| Compound | System | Method | Remark | Nuclear quadrupole coupling constant C_Q of ¹⁷O [MHz] | Quadrupolar asymmetry |
|---|---|---|---|---|---|
| amorphous InGaZnO$_4$ quenched at 270 K/ps | O atom (bonded to 1 In and 2 Ga; to 1 In, 2 Ga and 1 Zn without the defect; 2.92 Å from the defect) at interstitial H (charge -1; as H on metal; nearest metals Zn at 1.6 Å, Ga at 2.4 Å, Ga at 2.6 Å, Zn at 3.3 Å and Zn at 3.4 Å) | r2SCAN | such values missed their lab check; a learned potential made the glass; usually not the lowest form at this charge; includes a lasting rearrangement of the glass | 5.71 | 0.34 |